Formula  Symmetry  Theory  Shear modulus [GPa]  Young's modulus [GPa]  Poisson ratio  Density [g/cm³]  Hydrostatic bulk modulus [GPa]  Universal anisotropy index
Pd6Sb2Si  P-62m  DFT-r2SCAN  28.5  80.3  0.41  10.2  137  0.37